First-principles data

Task: estimate the r2SCAN+rVV10 result for La4GaTeSe2 (P2/m).
Answer: occupation n_4p per Se atom 4.5 and EF-referenced center of mass of the occupied Se 4p partial DOS -4.15 eV

Q: What does r2SCAN+rVV10 give for TlCeCdTe3 (Cmcm)?
A: The occupation n_4d per Cd atom is 10, the normalized first moment of the occupied Cd 4d projected density of states about the VBM is -9.03 eV, the occupation n_5s per Te atom is 1.8, the normalized first moment of the occupied Te 5s projected density of states about the VBM is -10.87 eV, the occupation n_5p per Te atom is 4.6 and the normalized first moment of the occupied Te 5p projected density of states about the VBM is -2.21 eV.

Q: What does DFT (r2SCAN) give for TaCoRuIr (Pmmm)?
A: The absorptive part ε2 of the interband dielectric function averaged from 800 to 2500 nm is 42.

Task: estimate the r2SCAN+U result for V4O9 (Cmmm).
Answer: Curie temp. 19 K, magnetic ordering temperature in the mean-field approximation 32 K, Weiss temperature 32 K, bandwidth of the spin-wave dispersion 27 meV, spin-wave stiffness 27 meV Å² and exchange stiffness A 0.13 pJ/m